Formula; Symmetry; System; Theory; Remark; Result
In5AlP4Sb2; Cm, No. 8; uniaxial strain ∥ [010]: -0.5%; optPBE-vdW; -; "strain energy E_s 0.168 meV atom⁻¹; applied uniaxial stress (σ > 0 for tension) -0.363 GPa"
In3GaAl3P7; R3m; +2% biaxial strain in the (0001) plane, other dimensions held; MACE-MPA-0 (machine-learned potential); -; "strain energy E_s 10.79 meV atom⁻¹; direction-averaged in-plane stress σ_ip (positive for tension) 3.577 GPa"
Cs2YScSe4; P-3m1, No. 164; +3.6% biaxial (11-20) strain at constant perpendicular cell length; PBEsol; -; "strain energy E_s 21.14 meV atom⁻¹; direction-averaged in-plane stress σ_ip (positive for tension) 2.968 GPa"
cesium silver bismuth bromide double perovskite; -; (111) in-plane biaxial strain of +2%; TPSS; -; "strain energy E_s 2.327 meV atom⁻¹; direction-averaged in-plane stress σ_ip (positive for tension) 0.509 GPa"
FeCoNi2; I4/mmm, No. 139; (001) in-plane biaxial strain of -2.4%; EAM (force field); -; "strain energy E_s 6.390 meV atom⁻¹; direction-averaged in-plane stress σ_ip (positive for tension) -4.189 GPa"
CaZnSiGeN4; I-4, No. 82; (001) in-plane biaxial strain of +2%; PBEsol; -; "strain energy E_s 3.108 meV atom⁻¹; direction-averaged in-plane stress σ_ip (positive for tension) 2.104 GPa"
tin monosulfide (SnS); P21/m, No. 11; (001) in-plane biaxial strain of -2%; r²SCAN+rVV10; -; "strain energy E_s 5.565 meV atom⁻¹; direction-averaged in-plane stress σ_ip (positive for tension) -1.837 GPa"
AgCd2AlSe4; Cm; +1.5% uniaxial strain along [100]; PBEsol; -; "strain energy E_s 0.722 meV atom⁻¹; applied uniaxial stress (σ > 0 for tension) 0.633 GPa"
Ba3Sn5; Cmcm, No. 63; (001) in-plane biaxial strain of +2%; PET-MAD-S 1.6 (machine-learned potential); -; "strain energy E_s 4.942 meV atom⁻¹; direction-averaged in-plane stress σ_ip (positive for tension) 1.060 GPa"
6H-zinc sulfide; -; (10-10) in-plane biaxial strain of +1%; Stillinger-Weber (force field); -; "strain energy E_s 1.144 meV atom⁻¹; direction-averaged in-plane stress σ_ip (positive for tension) 0.913 GPa"
triiron aluminide (Fe3Al); I4/mmm, No. 139; -3% biaxial (001) strain at constant perpendicular cell length; EAM (force field); -; "strain energy E_s 24.53 meV atom⁻¹; direction-averaged in-plane stress σ_ip (positive for tension) -10.92 GPa"
CrVZrN3; P3m1, No. 156; (0001) in-plane biaxial strain of -0.75%; PBEsol; -; "strain energy E_s 1.661 meV atom⁻¹; direction-averaged in-plane stress σ_ip (positive for tension) -3.657 GPa"
C6FI2N3O6; C2, No. 5; uniaxial strain ∥ [001]: -2%; rVV10; -; "strain energy E_s 0.215 meV atom⁻¹; applied uniaxial stress (σ > 0 for tension) -0.221 GPa"
Hf6RhPb2; P-62m, No. 189; uniaxial strain ∥ [0001]: +1%; r²SCAN; doubtful; strain energy E_s 0.734 meV atom⁻¹
GeSb4Se7; P-3m1, No. 164; uniaxial strain ∥ [1-100]: +1.5%; r²SCAN+rVV10; -; "strain energy E_s 1.370 meV atom⁻¹; applied uniaxial stress (σ > 0 for tension) 1.135 GPa"
Cr2Hf2C3; R3m, No. 160; (10-10) in-plane biaxial strain of +2%; PBEsol; -; "strain energy E_s 10.46 meV atom⁻¹; direction-averaged in-plane stress σ_ip (positive for tension) 7.390 GPa"